Calculated properties

formula, space group, case, theory, remark, E_vac − E_CBM [eV]
tetragonal CaTiO3, I4/mcm, "(101) surface, ending in half a plane of CaO over O, from the bulk band edges", r²SCAN, -, 4.09
MgBeSe2, I-42d, "(101) surface, ending in half a plane of Se over Mg, from the bulk band edges", HSE06, -, 2.89
KLi3PbO4, P-1, "(010) surface, ending in K over O, from the bulk band edges", r²SCAN, -, 2.41
Pb7SnTe8, Fm-3m, "(100) face, top layer Pb4Te4, then Pb3SnTe4, from the bulk band edges", HSE06, -, 3.51
K3SmAs2S8, C2/c, "(110) face, top layer half a plane of K, then As, from the bulk band edges", r2SCAN+rVV10, 4f levels left out, 3.79
SrMgP3O2N5, P2_1/c, "(10-1) face, top layer P, then 2 N, O, SrMgN, P2O, 2 N, 2 N, P2O, SrMgN, O, 2 N, P, P, 2 N, O, SrMgN and P2O, from the bulk band edges", r²SCAN, -, 0.99
Fe2O2(TeO3), P2_1/c, "(001) face, top layer O, then O and Fe, from the bulk band edges", r2SCAN+U, -, 4.73
Ba2VN3, Cmce, "(010) face, top layer Ba, then N, from the bulk band edges", HSE06, -, -0.08